According to r2SCAN + T-matrix and Boltzmann transport, the point defect Ni_i in 4H-SiC (4H polytype, neutral charge state, defect concentration 1 × 10²⁰ cm⁻³, directionally averaged) (remark: this method missed its lab check) has a reduction of the lattice thermal conductivity at 300 K of 54 % and an added thermal resistivity at 300 K of 2.8 m K/kW.
At the r2SCAN + T-matrix and Boltzmann transport level, the point defect Na_Ga in corundum-type Ga2O3 (charge state -2, free-carrier scattering neglected, defect concentration 1 × 10²⁰ cm⁻³, directionally averaged) (remark: this method missed its lab check on dopants that give free carriers; the defect's scattering is probably a little low) shows a reduction of the lattice thermal conductivity at 300 K of 7.1 % and an added thermal resistivity at 300 K of 4.7 m K/kW.
At the PBEsol (partly with r2SCAN force constants) + T-matrix and Boltzmann transport level, the point defect N_As in c-BAs (neutral defects at 1e20 cm⁻³) (remark: the same calculation in r2SCAN missed its lab check) shows a reduction of the lattice thermal conductivity at 300 K of 83 % and an added thermal resistivity at 300 K of 3.9 m K/kW.
At the HSE06 (partly with r2SCAN force constants) + T-matrix and Boltzmann transport level, Ca on Ga's site in zinc-blende GaAs (space group F-43m) (charge -1, no free-carrier scattering, 1e20 defects/cm³) (remark: the same calculation in r2SCAN missed its lab check on dopants that give free carriers; the defect's scattering is probably a little low; from a small supercell, whose images affect the defect strongly) shows a reduction of the lattice thermal conductivity at 300 K of 52 % and an added thermal resistivity at 300 K of 24 m K/kW.
According to HSE06 (partly with r2SCAN force constants) + T-matrix and Boltzmann transport, the point defect Y_Si in Si (defect charge -1, Y in a relaxed off-site position, scattering by free carriers excluded, 1e20 defects per cm³) (remark: the same calculation in r2SCAN missed its lab check on dopants that give free carriers; from a small supercell, whose images affect the defect strongly; rough, as an atom is too loosely held to be harmonic) has a reduction of the lattice thermal conductivity at 300 K of 75 % and an added thermal resistivity at 300 K of 18 m K/kW.
At the HSE06 (partly with r2SCAN force constants) + T-matrix and Boltzmann transport level, the point defect W_i in AlN (defect charge q = 0, n_def = 1 × 10^20 cm^-3, orientation-averaged) (remark: the same calculation in r2SCAN missed its lab check; from a small supercell, whose images affect the defect strongly) shows a reduction of the lattice thermal conductivity at 300 K of 76 % and an added thermal resistivity at 300 K of 9.4 m K/kW.
At the r2SCAN + T-matrix and Boltzmann transport level, the point defect Ge_Si in beta-Si3N4 (space group #176) (defect charge q = 0, n_def = 1 × 10^20 cm^-3, orientation-averaged) (remark: this method missed its lab check; this method makes the pure crystal's conductivity far too high; a defect's relative effect may be much too large) shows a reduction of the lattice thermal conductivity at 300 K of 48 %.
According to HSE06 (partly with r2SCAN force constants) + T-matrix and Boltzmann transport, Mg on Ga's site in zinc-blende GaP (space group F-43m) (charge -1, no free-carrier scattering, 1e20 defects/cm³) (remark: the same calculation in r2SCAN missed its lab check on dopants that give free carriers; the defect's scattering is probably a little low) has a reduction of the lattice thermal conductivity at 300 K of 45 % and an added thermal resistivity at 300 K of 7.2 m K/kW.
At the HSE06 (partly with r2SCAN force constants) + T-matrix and Boltzmann transport level, Er on Si's site in zinc-blende GeSi (space group F-43m) (ordered model, charge +1, Er relaxed off the site, no free-carrier scattering, 1e20 defects/cm³) (remark: the same calculation in r2SCAN missed its lab check on dopants that give free carriers; rough, as its electronic state depends on the k-points; the real, disordered material conducts heat much less well) shows a reduction of the lattice thermal conductivity at 300 K of 80 % and an added thermal resistivity at 300 K of 31 m K/kW.
At the HSE06 (partly with r2SCAN force constants) + T-matrix and Boltzmann transport level, the point defect As_N in GaN (q = +1, spin 1/2, defects at 1×10²⁶ m⁻³, phonon-electron scattering omitted, mean over crystal directions) (remark: the same calculation in r2SCAN missed its lab check on dopants that give free carriers; the defect's scattering is probably a little low; leaves out scattering by the defect's spin or reorientation; rough, as its electronic state depends on the k-points) shows a reduction of the lattice thermal conductivity at 300 K of 67 % and an added thermal resistivity at 300 K of 8.7 m K/kW.
According to HSE06 (partly with r2SCAN force constants) + T-matrix and Boltzmann transport, Fe on Ga's site in ZnInGaO4 (space group R3m) (ordered model, charge +1, 4 unpaired electrons, no free-carrier scattering, 1e20 defects/cm³, averaged over directions) (remark: the same calculation in r2SCAN missed its lab check on dopants that give free carriers; the defect's scattering is probably a little low; leaves out scattering by the defect's spin or reorientation; the change in the bonds probably reaches beyond the atoms calculated; the real, disordered material conducts heat much less well; probably a little high, from the phonon mesh) has a reduction of the lattice thermal conductivity at 300 K of 4.0 % and an added thermal resistivity at 300 K of 1.6 m K/kW.
According to PBEsol (partly with r2SCAN force constants) + T-matrix and Boltzmann transport, the point defect Sb_Al in AlAs (neutral defects at 1e20 cm⁻³) (remark: the same calculation in r2SCAN missed its lab check; from a small supercell, whose images affect the defect strongly) has a reduction of the lattice thermal conductivity at 300 K of 71 % and an added thermal resistivity at 300 K of 34 m K/kW.
At the r2SCAN + T-matrix and Boltzmann transport level, the point defect Sn_P in zinc-blende BP (defects of charge -1 at 1 × 10²⁰ cm⁻³, no scattering by free electrons or holes) (remark: this method missed its lab check on dopants that give free carriers) shows a reduction of the lattice thermal conductivity at 300 K of 69 % and an added thermal resistivity at 300 K of 4.6 m K/kW.
According to r2SCAN + T-matrix and Boltzmann transport, B on C's site in C (space group Fd-3m) (charge -1, no free-carrier scattering, 1e20 defects/cm³) (remark: this method missed its lab check on dopants that give free carriers) has a reduction of the lattice thermal conductivity at 300 K of 12 % and an added thermal resistivity at 300 K of 0.058 m K/kW.
At the r2SCAN + T-matrix and Boltzmann transport level, the point defect Al_i in bixbyite In2O3 (space group #206) (defects of charge +3 at 1 × 10²⁰ cm⁻³, no scattering by free electrons or holes) (remark: this method missed its lab check on dopants that give free carriers; the defect's scattering is probably a little low) shows a reduction of the lattice thermal conductivity at 300 K of 34 % and an added thermal resistivity at 300 K of 39 m K/kW.
At the r2SCAN + T-matrix and Boltzmann transport level, the point defect P_B in cubic BN (space group #216) (defects of charge +2 at 1 × 10²⁰ cm⁻³, no scattering by free electrons or holes) (remark: this method missed its lab check on dopants that give free carriers; the defect's scattering is probably a little low) shows a reduction of the lattice thermal conductivity at 300 K of 39 % and an added thermal resistivity at 300 K of 0.80 m K/kW.
According to PBEsol (partly with r2SCAN force constants) + T-matrix and Boltzmann transport, the point defect C_O in MgO (defects of charge -2 at 1 × 10²⁰ cm⁻³, no scattering by free electrons or holes) (remark: the same calculation in r2SCAN missed its lab check on dopants that give free carriers; the defect's scattering is probably a little low) has a reduction of the lattice thermal conductivity at 300 K of 16 % and an added thermal resistivity at 300 K of 3.6 m K/kW.
At the PBEsol (partly with r2SCAN force constants) + T-matrix and Boltzmann transport level, the point defect P_Hf in baddeleyite-type HfO2 (charge state +1, off-center P, free-carrier scattering neglected, defect concentration 1×10²⁰ cm⁻³, directionally averaged) (remark: the same calculation in r2SCAN missed its lab check on dopants that give free carriers; the defect's scattering is probably a little low; the host's anharmonic force constants fit less well than usual) shows a reduction of the lattice thermal conductivity at 300 K of 33 % and an added thermal resistivity at 300 K of 37 m K/kW.
At the HSE06 (partly with r2SCAN force constants) + T-matrix and Boltzmann transport level, the point defect Ru_Ge in Ge (neutral defects at 1e20 cm⁻³) (remark: the same calculation in r2SCAN missed its lab check; from a small supercell, whose images affect the defect strongly) shows a reduction of the lattice thermal conductivity at 300 K of 23 % and an added thermal resistivity at 300 K of 4.5 m K/kW.
According to PBEsol (partly with r2SCAN force constants) + T-matrix and Boltzmann transport, P on O's site in wurtzite BeO (space group P63mc) (charge -1, no free-carrier scattering, 1e20 defects/cm³, averaged over directions) (remark: the same calculation in r2SCAN missed its lab check on dopants that give free carriers; the defect's scattering is probably a little low; the change in the bonds probably reaches beyond the atoms calculated) has a reduction of the lattice thermal conductivity at 300 K of 52 % and an added thermal resistivity at 300 K of 2.9 m K/kW.
According to r2SCAN + T-matrix and Boltzmann transport, interstitial Cu in wurtzite ZnO (space group P63mc) (charge +1, no free-carrier scattering, 1e20 defects/cm³, averaged over directions) (remark: this method missed its lab check on dopants that give free carriers; the defect's scattering is probably a little low) has a reduction of the lattice thermal conductivity at 300 K of 44 % and an added thermal resistivity at 300 K of 16 m K/kW.